Sr₂Ge (space group Fm-3m, No. 225), (111) slab
functional: DFT-r2SCAN
E_surf: 0.4 J m⁻²

Ac₃Ru₄Ge₁₃ (space group Pm-3n, No. 223), (100) slab
functional: DFT-r2SCAN
E_surf: 0.9 J m⁻²

TaMnAl (space group Cmcm, No. 63), (023) slab
functional: DFT-r2SCAN
E_surf: 2.4 J m⁻²

Pt₇IrO₁₅F (space group P3₂, No. 145), (10-11) slab
functional: DFT-r2SCAN
E_surf: 1.4 J m⁻²

Tl₁₁AuPa₄F₃₂ (space group P1, No. 1), (110) slab
functional: DFT-r2SCAN
remark: perhaps lowered by a distortion
E_surf: 0.2 J m⁻²

LaPt2Si (space group I41/amd), (116) surface
functional: DFT-r2SCAN
E_surf: 1.1 J m⁻²

AlNbMoO₆ (space group Cmmm, No. 65), (100) slab
functional: r2SCAN+rVV10
E_surf: 1.4 J m⁻²

CeThO₄ (space group P-3m1, No. 164), (0001) slab
functional: r2SCAN+rVV10
E_surf: 0.6 J m⁻²